{"compound": "K2MgSnTe4", "space_group": "I-42m", "method": "HSE06 hybrid DFT", "formation energy from the elements [eV per atom]": -0.87}
{"compound": "CaRhN", "space_group": "No. 123", "method": "DFT (PBEsol)", "formation energy from the elements [eV per atom]": -0.67}
{"compound": "Ta2Co5NiAl4", "space_group": "No. 139", "method": "DFT (PBEsol)", "formation energy from the elements [eV per atom]": -0.49}
{"compound": "ZrWMoS6", "space_group": "Cm", "system": "sheet, 1 layer", "method": "rMS-RPBEl", "remark": "doubtful: it includes the strain energy of another functional's geometry", "formation energy from the elements [eV per atom]": -0.87}
{"compound": "Cs2NiBrCl5", "space_group": "No. 107", "method": "DFT-LDA", "formation energy from the elements [eV per atom]": -1.41}
{"compound": "Na2LiCoH6", "space_group": "No. 225", "method": "DFT-LDA", "remark": "doubtful: it includes the strain energy of another functional's geometry", "formation energy from the elements [eV per atom]": -0.47}
{"compound": "HfTiMo2N4", "space_group": "C2/m", "method": "PET-OMat-S (machine-learned potential)", "formation energy from the elements [eV per atom]": -0.96}
{"compound": "Rb3Tl2AgO2S", "space_group": "P-4m2", "method": "r2SCAN meta-GGA", "formation energy from the elements [eV per atom]": -0.79}
{"compound": "Pt8AgPd3Ge4", "space_group": "No. 8", "method": "DFT (PBEsol)", "formation energy from the elements [eV per atom]": -0.35}
{"compound": "Ba3PbO4", "space_group": "No. 38", "method": "WC", "remark": "doubtful: it includes the strain energy of another functional's geometry", "formation energy from the elements [eV per atom]": -2.25}
{"compound": "Ti5V3C2N2", "space_group": "Cm", "method": "HSE06 hybrid DFT", "remark": "doubtful: it includes the strain energy of another functional's geometry", "formation energy from the elements [eV per atom]": -1.00}
{"compound": "MgYAg6", "space_group": "No. 12", "method": "r2SCAN meta-GGA", "formation energy from the elements [eV per atom]": -0.17}
{"compound": "BaSr3PBr5", "space_group": "No. 44", "method": "DFT (PBEsol)", "formation energy from the elements [eV per atom]": -2.05}
{"compound": "YInSe3", "space_group": "No. 160", "system": "ultrathin sheet, number of layers: 1", "method": "r2SCAN+D3(BJ)", "formation energy from the elements [eV per atom]": -1.35}
{"compound": "Sr3RhIn3Sn2", "space_group": "P-62m", "method": "r2SCAN meta-GGA", "formation energy from the elements [eV per atom]": -0.61}
{"compound": "AuCuIn", "space_group": "No. 139", "method": "rMS-RPBEl", "remark": "doubtful: it includes the strain energy of another functional's geometry", "formation energy from the elements [eV per atom]": -0.15}
{"compound": "HfTaNb4N6", "space_group": "P-6m2", "method": "rMS-RPBEl", "remark": "doubtful: it includes the strain energy of another functional's geometry", "formation energy from the elements [eV per atom]": -1.07}
{"compound": "CsAlSe2", "space_group": "No. 15", "method": "SevenNet-l3i5 (machine-learned potential)", "formation energy from the elements [eV per atom]": -1.22}
{"compound": "Al2CS", "space_group": "I-42d", "method": "r2SCAN meta-GGA", "formation energy from the elements [eV per atom]": -0.76}
{"compound": "Bi2Te3", "space_group": "No. 62", "method": "MACE-MPA-0+D3(BJ) (machine-learned potential)", "formation energy from the elements [eV per atom]": -0.19, "observed": "Bi2Te3 (R-3m): formation enthalpy = -77.4 kJ/mol (298 K)"}
{"compound": "ScFeCo2Sb2", "space_group": "No. 31", "method": "BEEF-vdW", "remark": "doubtful: it includes the strain energy of another functional's geometry", "formation energy from the elements [eV per atom]": -0.28}
{"compound": "Bi3Sb2Te2", "space_group": "No. 12", "method": "PET-MAD-S 1.6 (machine-learned potential)", "formation energy from the elements [eV per atom]": -0.06}
{"compound": "MnFe2Pt8", "space_group": "No. 12", "method": "r2SCAN meta-GGA", "formation energy from the elements [eV per atom]": -0.34}
{"compound": "Ge2SbTeSe2", "space_group": "No. 6", "method": "HSE06 hybrid DFT", "remark": "doubtful: it includes the strain energy of another functional's geometry", "formation energy from the elements [eV per atom]": -0.07}
{"compound": "IrB", "space_group": "Pnma", "method": "SCAN+rVV10", "remark": "doubtful: it includes the strain energy of another functional's geometry", "formation energy from the elements [eV per atom]": -0.21}
{"compound": "SrBe2N2", "space_group": "I4/mcm", "method": "HSE06 hybrid DFT", "formation energy from the elements [eV per atom]": -1.10}
{"compound": "Lu2PbCl2", "space_group": "No. 166", "system": "ultrathin sheet, number of layers: 1", "method": "r2SCAN+D3(BJ)", "formation energy from the elements [eV per atom]": -1.50}
{"compound": "ordered Sr2.5Ca0.5Zn2", "space_group": "No. 123", "method": "PET-OMAD-S (machine-learned potential)", "formation energy from the elements [eV per atom]": -0.12}
{"compound": "cubic Zn3N2", "method": "HSE06 hybrid DFT", "remark": "doubtful: it includes the strain energy of another functional's geometry", "formation energy from the elements [eV per atom]": 0.06, "observed": "formation enthalpy = -5.4 kcal/mol (298.15 K)"}
{"compound": "HgPbO3", "space_group": "No. 148", "method": "HSE06 hybrid DFT", "remark": "doubtful: it includes the strain energy of another functional's geometry", "formation energy from the elements [eV per atom]": -0.50}
{"compound": "LiTaO2", "space_group": "No. 194", "method": "DFT (PBEsol)", "formation energy from the elements [eV per atom]": -2.49}
{"compound": "B2 LaAg", "method": "r2SCAN+SOC", "formation energy from the elements [eV per atom]": -0.26}